Compound & Symmetry & System & Theory & Result \\
\hline
anatase-type tin(IV) oxide & - & Nb_Sn, 1 in 10 & PBE & lattice parameter along the a axis 4.040 Å; cell parameter along the c axis 10.59 Å; mean distance between the dopant and its 6 nearest neighbours 2.018 Å; relative change in mean atomic volume 1.240 % \\
ordered Hf0.5Zr0.5TaSi2 & Pmm2, No. 25 & under +2% of biaxial strain in the (001) plane ({10-10} on the underlying hexagonal axes) & PBE & lattice parameter along the a axis 3.107 Å; b 8.723 Å; cell parameter along the c axis 5.118 Å \\
HgZnTe2 & R3m & - & r2SCAN & lattice parameter along the a axis 4.478 Å; cell parameter along the c axis 22.04 Å \\
ordered MoS0.5Se1.5 & P3m1, No. 156 & - & rev-vdW-DF2 & lattice parameter along the a axis 3.268 Å; cell parameter along the c axis 12.85 Å \\